1. VW₂B₄ (112) (Immm): r²SCAN r2SCAN-calculated energy of nondissociative adsorption of H₂O -0.85 eV
2. CaSnF₆ (R3̄): r²SCAN volume per atom 17.1 Å³ per atom
3. CuAu₆Zn₂ (P4₂/mnm): r²SCAN shear elastic modulus 21 GPa, tensile modulus 61 GPa
4. Sr8Pd23TaO32 (Imm2): r²SCAN K0 169 GPa
5. Mo₂MnB₂ (211) (P4/mbm): r²SCAN γ_surf 3.14 J m-2
6. ZnAlAsSe (Pmm2): r²SCAN volume per atom 22.8 Å³ per atom
7. ZrTi₂Co₃ (102) (P4/mmm): r²SCAN work function 3.87 eV
8. ScCoSn (Pnma): r²SCAN K0 88 GPa
9. Hf₅BN₄ (001) (I4/m): the study of adsorption in HSE06+D4 (starting from r²SCAN's structures) E_ads(H) from HSE06+D4 -0.23 eV
10. CdGaSbS (Pca2₁): G0W0@r²SCAN (with r²SCAN's spin-orbit coupling added) minimum vertical band gap from one-shot GW with spin-orbit coupling 1.34 eV, calculated G₀W₀+SOC gap difference Eg(direct) − Eg(fundamental) 0.00 eV
11. Lu₆In₅GaO₁₈ (Cm): r²SCANh calculated band gap Eg 3.29 eV
12. HgZnO2 (R-3m): r²SCANh formation enthalpy -0.95 eV/atom